| crystal | symmetry | case | functional | remark | ionisation energy [eV] |
|---|---|---|---|---|---|
| CsBC2F8 | P21/m, no. 11 | (010) surface plane, 7.5 Å film | r²SCAN | - | 7.92 |
| InGa4P4Sb | Imm2 | (100) surface, 7.9 Å film | HISS | - | 5.80 |
| InGaNSb | Pmn21, no. 31 | (100) surface plane, 9.6 Å film | GAM | - | 4.61 |
| GeSi5 | P2/c, no. 13 | (001) surface plane, 16.4 Å film, hydrogen-capped | sX-LDA | doubtful: the cell's symmetry or starting geometry may have kept it from a lower structure | 5.12 |
| TlCdSbBr6 | P312 | (11-20) surface, 3.6 Å film | HLE16 | - | 8.21 |
| InGaWO6 | P-421m | (100) surface, 9.4 Å film | GGA-PBEsol | - | 7.44 |
| Ba4SiCl4 | C2/m, no. 12 | (110) surface plane, 13.2 Å film | WC | - | 2.76 |
| Ga2AlPAs2 | Imm2, no. 44 | (010) surface plane, 5.9 Å film | r²SCAN | - | 5.67 |